Calculated properties

Formula & Symmetry & Case & Theory & Remark & Result \\
\hline
gas-phase dissociative electron attachment e⁻ + BH(NEt2) → B(NEt2) + H⁻ & - & - & CCSD(T)//ωB97X-D3(BJ) & not checked against measurements & thermochemical threshold at 0 K 2.17 eV \\
amorphous SiBCN with 8% H (modelled as Si28B24N54C8H10) & - & one H2 molecule, at one cell's lowest site, centred 3.01 Å from the nearest atom of the undisturbed glass, closest contact H to N 2.64 Å & PBE0-D3(BJ) on r2SCAN+rVV10 geometries & not checked against measurements; the glass is a bond-switching model; for the intact gas, which may also react with the glass & energy of solution from the gas phase (negative if energetically favourable) -0.21 eV \\
TiSi & Pnma & interstitial O & PBEsol + defect scattering theory & not checked against measurements; only the initial slope, as a whole at.% may add far less & direction-averaged residual resistivity per atomic percent in the dilute limit 43.5 μΩ cm per at.% \\
gas-phase ion-pair formation e⁻ + PhEt → C8H9⁺ (SMILES C[CH]c1ccccc1) + H⁻ + e⁻ & - & parent molecule: ethylbenzene & PBE0-D3(BJ)//ωB97X-D3(BJ) & not checked against measurements & thermochemical threshold at 0 K 9.73 eV \\